Calculated properties

Within HSE06 on r2SCAN geometries, an O atom (bonded to 3 Ga; 2.89 Å from the defect) at an O vacancy (charge 0; the missing O was bonded to 1 In, 1 Ga and 2 Zn; nearest metals Ga at 1.5 Å, Zn at 1.5 Å, Zn at 2.3 Å, In at 2.7 Å and Ga at 3.4 Å) in amorphous In-Ga-Zn-O (In:Ga:Zn = 1:3:2) (remark: such values missed their lab check; a learned potential made the glass) is found to have a quadrupole coupling C_Q of ¹⁷O of 6.32 MHz.
An O atom (bonded to 3 In and 1 Zn; 2.66 Å from the defect) at an O vacancy holding one H (charge +1; as H on metal; the missing O was bonded to 2 Ga and 1 Zn; nearest metals Ga at 1.8 Å, Ga at 2.0 Å, Zn at 2.7 Å, Zn at 2.9 Å and Zn at 3.2 Å) in a-InGaZnO4 (cooling rate 3 K/ps) was studied in LAK on r2SCAN geometries (remark: such values missed their lab check; a learned potential made the glass), where its quadrupole coupling C_Q of ¹⁷O equals -1.38 MHz.
Within LAK on r2SCAN geometries, an O atom (bonded to 1 Ga and 2 Zn; 2.81 Å from the defect) at an O vacancy holding one H (charge +1; as H on metal; the missing O was bonded to 2 Ga and 2 Zn; nearest metals Ga at 1.9 Å, Zn at 2.1 Å, Zn at 2.5 Å, Ga at 3.0 Å and Zn at 3.1 Å) in amorphous In-Ga-Zn-O (In:Ga:Zn = 1:3:6) (remark: such values missed their lab check; a learned potential made the glass) is found to have a quadrupole coupling C_Q of ¹⁷O of 4.55 MHz.
An O atom (bonded to 3 In and 1 Zn; 2.75 Å from the defect) at interstitial H (charge -1; as H on metal; nearest metals In at 1.9 Å, In at 1.9 Å, In at 2.1 Å, In at 3.0 Å and In at 3.2 Å) in amorphous In-Zn-O with In:Zn = 5:1 was studied in r2SCAN meta-GGA (remark: such values missed their lab check; a learned potential made the glass; usually not the lowest form at this charge), where its quadrupole coupling C_Q of ¹⁷O equals 2.67 MHz and its field-gradient asymmetry η equals 0.73.
An O atom (bonded to 1 In, 2 Ga and 1 Zn; 3.00 Å from the defect) at an O vacancy (charge 0; the missing O was bonded to 3 In and 1 Zn; nearest metals In at 1.8 Å, In at 2.0 Å, Zn at 2.1 Å, In at 2.6 Å and Ga at 3.3 Å) in amorphous In-Ga-Zn-O (In:Ga:Zn = 2:1:1) was studied in r2SCAN meta-GGA (remark: such values missed their lab check; a learned potential made the glass), where its quadrupole coupling C_Q of ¹⁷O equals 1.89 MHz and its field-gradient asymmetry η equals 0.81.
An O atom (neighbours Ga at 1.90 Å (which has 5 O), Ga at 1.97 Å (3 O), Ga at 2.17 Å (5 O); 3.02 Å from the defect) at interstitial H (charge -1; as H on metal; nearest metals Ga at 1.5 Å, Ga at 2.3 Å, Ga at 3.0 Å, Ga at 3.4 Å and Ga at 3.5 Å) in am-Ga2O3 was studied in r2SCAN meta-GGA (remark: such values missed their lab check; a learned potential made the glass; usually not the lowest form at this charge; includes a lasting rearrangement of the glass), where its quadrupole coupling C_Q of ¹⁷O equals 3.82 MHz and its field-gradient asymmetry η equals 0.55.
An O atom (bonded to 1 In and 2 Ga; 2.29 Å from the defect) at an O vacancy (charge 0; the missing O was bonded to 1 In and 3 Ga; nearest metals In at 1.8 Å, Ga at 1.9 Å, Ga at 2.3 Å, Ga at 2.3 Å and Ga at 3.2 Å) in amorphous In-Ga-O with In:Ga = 1:2 was studied in r2SCAN meta-GGA (remark: such values missed their lab check; a learned potential made the glass), where its quadrupole coupling C_Q of ¹⁷O equals -3.57 MHz and its field-gradient asymmetry η equals 0.81.
Within LAK on r2SCAN geometries, an O atom (bonded to 1 In and 3 Zn at 1.90 to 2.52 Å) in amorphous In-Ga-Zn-O (In:Ga:Zn = 2:1:2) (defect-free, quenched sample 4) (remark: such values missed their lab check; a learned potential made the glass) is found to have a quadrupole coupling C_Q of ¹⁷O of -2.63 MHz.
Within HSE06 on r2SCAN geometries, an O atom (bonded to 1 In and 3 Zn; to 1 In and 4 Zn without the defect; 3.80 Å from the defect) at interstitial H (charge -1; as H on metal; nearest metals Zn at 1.6 Å, Zn at 1.8 Å, In at 2.2 Å, Zn at 2.6 Å and Zn at 3.4 Å) in amorphous In-Zn-O with In:Zn = 1:3 (remark: such values missed their lab check; a learned potential made the glass; usually not the lowest form at this charge; includes a lasting rearrangement of the glass) is found to have a quadrupole coupling C_Q of ¹⁷O of 3.06 MHz.
Within r2SCAN meta-GGA, an O atom (bonded to 2 In and 1 Ga; 3.57 Å from the defect) at interstitial H (charge -1; as a hydroxyl; nearest metals Ga at 2.5 Å, In at 2.6 Å, Ga at 2.8 Å, In at 3.2 Å and In at 3.3 Å) in amorphous In-Ga oxide (In:Ga = 1:1) (remark: such values missed their lab check; a learned potential made the glass; metals trap two of the electrons, and in HSE06 such forms are almost never as stable as charge +1) is found to have a quadrupole coupling C_Q of ¹⁷O of 5.88 MHz and a field-gradient asymmetry η of 0.60.
Within LAK on r2SCAN geometries, an O atom (bonded to 3 In; 3.25 Å from the defect) at interstitial H (charge -1; as H on metal; nearest metals In at 1.8 Å, Ga at 1.8 Å, In at 3.1 Å, Ga at 3.1 Å and In at 3.4 Å) in amorphous In-Ga-Zn-O (In:Ga:Zn = 3:1:1) (remark: such values missed their lab check; a learned potential made the glass; usually not the lowest form at this charge) is found to have a quadrupole coupling C_Q of ¹⁷O of 5.21 MHz.
An O atom (bonded to 4 Zn at 1.93 to 2.04 Å) in amorphous In-Ga-Zn-O (In:Ga:Zn = 1:1:2) (defect-free, quenched sample 5) was studied in r2SCAN meta-GGA (remark: such values missed their lab check; a learned potential made the glass), where its quadrupole coupling C_Q of ¹⁷O equals 1.59 MHz and its field-gradient asymmetry η equals 0.58.